DFT results

| formula | symmetry | case | functional | remark | directional harmonic mean hole mass ⟨1/mh*⟩⁻¹ [m_0] |
|---|---|---|---|---|---|
| CsKNa2Mg4P4 | I4mm | - | DFT-PBEsol | - | 0.719 |
| KNbO3 | P4mm | -1% biaxial strain in the (110) plane | DFT-r2SCAN | doubtful | 1.477 |
| CaHfPb2O6 | F-43m | - | DFT (LDA) | doubtful | 1.464 |
| CsKInBi | R3m | at 1 GPa | LAK | - | 0.573 |